{"formula": "tetragonal SrCaTi2N4", "sg": "P4mm", "case": "neutral strontium self-interstitial (Sr_{i}), 32-atom cell", "xc": "HSE06", "computed max. energy gap near E_F [eV]": 1.541, "computed E_LUMO − E_HOMO [eV]": 0.000}
{"formula": "trigonal KNaTiF6", "sg": "P312", "xc": "vdW-DF3-opt1", "computed max. energy gap near E_F [eV]": 5.180, "computed E_LUMO − E_HOMO [eV]": 5.180}